Calculated properties

Calculations on the removal of one surface atom as SiCl2(g) on Si(110) bearing one H per top Si atom, following adsorption of 4.8 HCl per nm² (1.25 nm² supercell) with r²SCAN+rVV10 (remark: not checked against measurements; a rebuilt layer, which a real surface needn't reach; an upper bound) yield an E_rem, lowest value among the sites found, any ligands sourced from the surface of 1.96 eV.
With RPBE//r²SCAN+rVV10, we obtain for the removal of one surface atom as SiBr(g) on initially bare Si0.5Ge0.5(100), with buckled dimers (p(2×2)), after adsorbing 6.5 Br per nm² (1.23 nm² supercell) (remark: not checked against measurements; an upper bound; one random arrangement of the alloy) an E_rem, lowest value among the sites found, any ligands sourced from the surface of 4.00 eV.
Calculations on the removal of one surface atom as H2O(g) on surface-hydroxylated m-HfO₂(001) having 7.6 bridging hydroxyls (OH) per nm² and then taking up 7.6 HF/nm² (1.05 nm² supercell) with r²SCAN+rVV10 (remark: not checked against measurements; a rebuilt layer, which a real surface needn't reach; an upper bound) yield an E_rem, lowest value among the sites found, any ligands sourced from the surface of 1.07 eV.